Crystal	System	Theory	Remark	Result
tetragonal (P42/nmc) ZrO2 with Gd on 12.5% of the cation sites and compensating vacancies on 3.12% of the O sites	clamped to the polar phase's (001) plane at -2% biaxial strain, in its own lowest orientation, one quasi-random Zr28Gd4O62 cell	r²SCAN+rVV10	-	average AIM (Bader) charge of Gd 2.22 e; average AIM (Bader) charge of Zr 2.69 e; average AIM (Bader) charge of O -1.36 e
breaking of the Zr-O bond in a cluster model of ZrO2, Zr(OH)3-OZr(OH)3, on reaction with H2SO4 in the aqueous phase	extra explicit H2O: 3, etchant: 1 mol/L, preassociated, pathway: metal binds incoming ligand first	PBE0-D3(BJ)/SMD//B3LYP-D4	this method missed its lab check; the change with temperature is unreliable; the metal has fewer neighbors than in many solids, so may react far more easily than its film; the metal may hold too few waters; ωB97M-V's barriers on metals are below measured ones; forms with a further bridge, which can be much lower, were left out	log10 of the pseudo-first-order Eyring rate constant per bond in s⁻¹ at 80 °C and 1 mol/L preassociated etchant 6.6; log10 of the pseudo-first-order Eyring rate constant per bond in s⁻¹ at 160 °C and 1 mol/L preassociated etchant 7.8
cyclo[C(CH2CH3)CH2CH2CH2CHCH]* + * → cyclo[C(CH2CH3)CH2CH2CHCHCH]* + H* over Ru(10-11)	-	RPBE//rev-vdW-DF2	not checked against measurements	ΔE of reaction with adsorbates at infinite separation -0.38 eV
an antiparallel bilayer of MoSi2N4 sliding from AbBcBbA BaAcAaB to AbBcBbA CbBaBbC stacking	sites lettered from the bottom, anions in capitals	rev-vdW-DF2	not checked against measurements	lattice constant (fixed at the monolayer value) 2.903 Å
freestanding (001)-oriented monoclinic HfO2 (P21/c) thin film with a thickness of 6 cation layers	uncapped, biaxial strain: -1.5%	LDA on r²SCAN+rVV10 geometries	not checked against measurements	E_surf (mean of both faces, relative to the equally strained crystal) 1.94 J m⁻²; energy relative to the unstrained bulk monoclinic (P21/c) phase 519.6 meV per cation; parent-crystal energy at the film's strain, referenced to the bulk monoclinic P21/c phase at zero strain 2.8 meV per cation; absolute value of the vacuum-level discontinuity across the film 0.00 eV
the gas-phase dissociative ionization e⁻ + Hdmpd → (CH3)2CCHC(CH2)2 + H⁺ + 2 e⁻	parent molecule: 2,4-dimethyl-1,3-pentadiene	PBE0-D3(BJ)//ωB97X-D3(BJ)	-	0 K thermochemical threshold energy 17.24 eV
Cl-covered Si(100)-p(2×1) with all dimers doubly occupied (one Cl per dimer Si)	C atom (in C4H12N2Sn; bonded to 3 H and N; one of 4 alike) of reacted Sn(NMe2)4 (split into C4H12Cl2N2Sn (with Cl2 from the slab, with no bond to the surface) and 2 × C2H6N (on Si)), surface coverage 0.85 nm⁻²	PBEsol ΔSCF on r²SCAN+rVV10 geometries	not checked against measurements; other products may be lower	C 1s binding energy shift with respect to C bound to 3 H and one N in gas-phase TDMASn -0.08 eV
a-InGaZnO (In:Ga:Zn = 1:2:1)	Ga atom (bonded to 4 O; to 5 O without the defect; 2.09 Å from the defect) at an O vacancy (charge 0; the missing O was bonded to 1 In, 2 Ga and 1 Zn; nearest metals Ga at 1.6 Å, In at 1.7 Å, Ga at 2.1 Å, Zn at 2.5 Å and Zn at 3.6 Å)	HSE06 on r²SCAN geometries	such values missed their lab check; a learned potential made the glass	⁷¹Ga quadrupolar coupling constant C_Q 23.9 MHz